Computed values

At the r²SCAN+U+rVV10 level, NaMnBr2Cl (space group Cmcm) shows an energy above the convex hull of 20 meV per atom and a calculated density of 3.78 g cm⁻³. According to r²SCAN+U+rVV10, KLiCrCl6 (space group C2) has a conduction-band effective mass along b of 4.8 m₀, an electron effective mass me* at 13° from a of 9.2 m₀ and an effective mass of electrons at an angle of 13° to the normal of the ab plane of 12 m₀. According to r²SCAN+rVV10, Zr2Te3 (space group P21/m) has an interband ε2 at 3 eV of 9.7 and an interband ε2 at 5 eV of 9.2. According to DFT-r2SCAN, Fr2ZnF5 (space group P4/mmm) has an average volume per atom of 22.7 Å3/atom.